DFT results

formula, case, functional, remark, l = 0 component of the spin population in the atom's PAW augmentation sphere [electrons], p-projected spin density integrated over the atomic PAW sphere [electrons]
"a-InGaZnO4 (low density, 4.75 g/cc)", "O atom (neighbours Zn at 1.89 Å (which has 3 O), Zn at 1.89 Å (4 O), In at 2.11 Å (4 O); 4.36 Å from the defect) at an O vacancy holding one H (charge 0; as H on metal; the missing O was bonded to 3 In; nearest metals In at 2.2 Å, In at 2.3 Å, In at 2.4 Å, Zn at 3.2 Å and In at 3.7 Å)", HSE06 on r2SCAN geometries, a learned potential made the glass; it may ionize in a larger cell; this form is never the stable one in HSE06, 0.004, 0.035